First-principles data

Crystal, Case, Method, Remark, Result
a-Si3N4 with 4.3 NH2/nm² and 4.3 NH/nm², "etch step (*N)2SiF2 + HCl(g) → (*N)SiClF2 + *NH (HCl breaking the Si-N back bond; once the site has reacted with 1 HF), at the Si atom initially bonded to two F (1.59, 1.60 Å) and two N (1.71, 1.73 Å), 1.71 Å bond cleaved, 1.16 nm² surface cell", r2SCAN+rVV10, "a proton is already shared or passed in the adsorbed state; one patch of a glass that a learned potential made; one site of one small amorphous model; the surface is metastable, as it has a lower form", vibrational zero-point correction to ΔE_ads of the unreacted molecule 0.15 eV
gas-phase dissociative ionization e⁻ + P(NMe2)3 → P(NMe2)2 + NMe2⁺ (rearranged) + 2 e⁻, -, CCSD(T)//ωB97X-D3(BJ), not checked against measurements, thermochemical threshold at 0 K 8.75 eV